Calculated properties

hexagonal AlTiZr (P63/mmc), oxygen interstitial
functional: r²SCAN
remark: in a cell of 18 atoms
Eb of one added O atom: 4.45 eV
lattice volume expansion due to a single oxygen interstitial: 3.9 Å3

murdochite-type MnNi6O8, oxygen self-interstitial
functional: PBEsol
Eb of one added O atom: -1.52 eV
lattice volume expansion due to a single oxygen interstitial: 9.6 Å3
change in total magnetic moment of the cell on adding one O atom: 0.00 μ_B
magnitude of the relaxation volume of a single O interstitial: 9.64 Å3